Simulation summary

Calculations on the isolated neutral Ne–Hg diatomic system (lowest-lying state found, central collision (b = 0), energy in the centre-of-mass frame) with scalar-relativistic CCSD(T) (remark: not checked against measurements) yield a minimum interatomic separation R_min in a collision at 1 eV of 2.199 Å, a minimum interatomic separation R_min in a collision at 3 eV of 1.885 Å, a minimum interatomic separation R_min in a collision at 10 eV of 1.563 Å, a minimum interatomic separation R_min in a collision at 30 eV of 1.293 Å, a minimum interatomic separation R_min in a collision at 100 eV of 1.007 Å and a minimum interatomic separation R_min in a collision at 300 eV of 0.760 Å.